DFT results

According to r²SCAN+rVV10, C18H8Cl2CuI2N2O2 (P21/c) has a field gradient Vzz (I) of 108 ×10²¹ V/m², a field gradient's asymmetry (I) of 0.13, a quadrupole coupling size (I) of 1803 MHz, a highest NQR line (I) of 539 MHz, a field gradient Vzz (Cl) of 35.3 ×10²¹ V/m² and a field gradient's asymmetry (Cl) of 0.04.

According to r²SCAN+rVV10 shifted to the HSE06 gap, Ra3Zr2S7 (I4/mmm) has a refractive index at long wavelengths of 2.61, an electronic permittivity of 6.83, a refractive index at 589 nm of 3.06, a birefringence at long wavelengths of 0.028, a birefringence at 589 nm of 0.131 and an onset of direct absorption at 1 per μm of 1.65 eV.

According to r²SCAN, Chevrel-phase BaMo₆Se₈ has a permittivity at 633 nm (ε1) of 14 and a permittivity at 633 nm (ε2) of 4.7.

At the r²SCAN+rVV10 level, InMg₃Te₄ (No. 121) shows an electrons per atom (filled shells, In 5s) of 1.5, a band centre from the Fermi level (filled shells, In 5s) of -4.99 eV, an electrons per atom (filled shells, In 5p) of 1.5, an electrons per atom (filled shells, Te 5s) of 1.8, a band centre from the Fermi level (filled shells, Te 5s) of -12.00 eV and an electrons per atom (filled shells, Te 5p) of 5.1.

At the r²SCAN+U+rVV10 level, CuF₁₆Sb₂Xe₂ (No. 14) shows a field gradient Vzz (Cu) of 27.3 ×10²¹ V/m², a field gradient's asymmetry (Cu) of 0.49, a quadrupole coupling size (Cu) of 145 MHz, a highest NQR line (Cu) of 75.3 MHz, a field gradient Vzz (Sb) of -5.54 ×10²¹ V/m² and a field gradient's asymmetry (Sb) of 0.66.

At the r²SCAN+SOC level, CsZn₂(BO₃)F₂ (cesium zinc borate fluoride) (No. 155) shows a valence spin splitting of 0.00 meV and a conduction spin splitting of 0.00 meV.

At the r²SCAN level, Mg11Rh2 (I-43m) shows a wavelength (dip in reflectance) of 610 nm and a reflectance (dip in reflectance) of 63 %.

At the r²SCAN level, Mn2Cu2Al3 (Cmmm) shows an electrons per atom (filled shells, Mn 3d) of 5.8, a band centre from the Fermi level (filled shells, Mn 3d) of -2.43 eV, an electrons per atom (filled shells, Cu 3d) of 9.7, a band centre from the Fermi level (filled shells, Cu 3d) of -3.76 eV, an electrons per atom (filled shells, Al 3p) of 2.6 and a band centre from the Fermi level (filled shells, Al 3p) of -3.84 eV.

At the r²SCAN level, CaGeP₂ (No. 15) shows a volume of 22.5 Å³/atom.

According to GW (G0W0@r²SCAN), Ba₂C₄N₄O₄ (No. 2) has a calculated band gap of 6.94 eV.

At the r²SCAN level, AlRu₆Ta₅ (No. 71) shows an interband ε2 (3 eV) of 25 and an interband ε2 (5 eV) of 16.

According to r²SCAN, Ge₄Ir₂La₃ (No. 12) has a permittivity at 633 nm (ε1) of 3.2 and a permittivity at 633 nm (ε2) of 19.

According to r²SCAN, Co₃S₈Ta₂ (No. 55) has a states at the Fermi level per eV per atom of its element (Co 3d) of 0.45, a states at the Fermi level per eV per atom of its element (Ta 5d) of 0.24 and a states at the Fermi level per eV per atom of its element (S 3p) of 0.093.

At the r²SCAN level, Ca₄Cs₇N₄₅ (No. 2) shows a hole mass (along [111]) of 7.0 m_e and a hole mass (at 8° from [01−1]) of 47 m_e.

According to r²SCAN, BaCdGaF7 (C2/c) has an electron density of states mass of 0.56 m_e, an effective density of conduction states at 300 K of 1.1e+19 per cm³, a distance to the next conduction band of 0.58 eV, a hole mass of 37 m_e, a hole density of states mass of 15 m_e and an effective density of valence states at 300 K of 1.4e+21 per cm³.

At the r²SCAN+rVV10 level, TlBiMgBr6 (P-31c) shows a volume of 34.3 Å³/atom.